DFT results

Formula  Space group  System  Functional  Remark  Result
AlN  -  B–Y defect pair (B(Al)–Y(Al)), charge +1, spin 1/2, about Cs symmetry, nucleus: N with 4 Al at 1.86 to 1.89 Å, 2.92 Å from the atom with the most spin, mean of 2 alike  r2SCAN on HSE06 geometries  in a test radical the isotropic part was over 25% off the all-electron value  ¹⁴N isotropic hyperfine coupling constant 4.50 MHz; dipolar hyperfine coupling T of ¹⁴N (A∥ = A_iso + 2T) 2.95 MHz
c-BN  -  substitutional Si impurity at the B site, charge 0, spin 1/2, about C3v symmetry, nucleus: N with 4 B at 1.57 Å, 2.99 Å from the atom with the most spin, mean of 3 alike  DD-PBE0 on HSE06 geometries  this charge is never the stable one; the cell is far too small for this state  ¹⁴N isotropic hyperfine coupling constant 18.1 MHz; dipolar hyperfine coupling T of ¹⁴N (A∥ = A_iso + 2T) 0.03 MHz; CQ(¹⁴N) 0.23 MHz; Voronoi atomic spin population ρ 0.005 electrons
wurtzite GaN  P63mc  B on Ga's site next to interstitial Be, charge +1, spin 1/2, about Cs symmetry, nucleus: N with 1 B at 1.64 Å, 1 Be at 1.80 Å and 3 Ga at 2.04 to 2.11 Å, 1.64 Å from the atom with the most spin, mean of 2 alike  DD-PBE0 on HSE06 geometries  this charge is never the stable one  ¹⁴N isotropic hyperfine coupling constant 16.4 MHz; dipolar hyperfine coupling T of ¹⁴N (A∥ = A_iso + 2T) 2.86 MHz; CQ(¹⁴N) 1.37 MHz; Voronoi atomic spin population ρ 0.056 electrons